Calculated properties

r2SCAN+rVV10 run on a shorted capacitor of polar (Pca21) HfO2 (001) between Mo(110) electrodes, 8 cation planes thick, bcc Mo strained to fit the film, abrupt single-domain model, polarization counted from cubic fluorite, with 1/2 O added and 1/2 H added for each outermost cation at its top interface, polarized away from the top interface, at the interface that the polarization points away from (remark: not checked against measurements) finished: areal density of contacts from the film's H to the electrode's Mo = 7.6 per nm², shortest length of contacts from the film's H to the electrode's Mo = 1.81 Å, mean length of contacts from the film's H to the electrode's Mo = 1.92 Å, areal density of contacts from the film's O to the electrode's Mo = 26.7 per nm², shortest length of contacts from the film's O to the electrode's Mo = 2.03 Å, mean length of contacts from the film's O to the electrode's Mo = 2.16 Å